{"compound": "In2Ga3AlN6", "space_group": "#156", "method": "SevenNet-0+D3(BJ) (machine-learned potential)", "formation energy [eV/atom]": -0.50}
{"compound": "Li13Al5", "space_group": "#164", "method": "r2SCAN", "formation energy [eV/atom]": -0.11}